| Crystal | Case | Theory | Remark | Infrared intensity (per cell, field normal to the surface) [km/mol] |
|---|---|---|---|---|
| α-cristobalite SiO₂(101) surface with 4.9 single silanol groups per nm² | band of the antisymmetric C-H stretch of CH3 bonded to In (4 modes per cell) at the reacting site after the step Hf-O-H* + InMe3 → Hf-O-InMe2* + CH4 (earlier: HfCl4 binds at O-H and loses Cl as HCl, then H2O replaces the grafted group's Cl with OH, releasing HCl (three times)), 1.6 nm² cell | rev-vdW-DF2 | not checked against measurements; the product may have lower forms | 6.5 |